First-principles data

wurtzite ZnSe (space group P63mc), -4.5% biaxial strain in the (10-10) plane by PET-OMAD-S (machine-learned potential) -> strain-induced change in total energy 32.94 meV atom⁻¹, average in-plane stress (tensile positive) -5.314 GPa
AgInGeSe4 (space group I-4), +1.5% uniaxial strain along [001] by MACE-MPA-0 (machine-learned potential) -> strain-induced change in total energy 0.551 meV atom⁻¹, uniaxial stress (tension positive) 0.440 GPa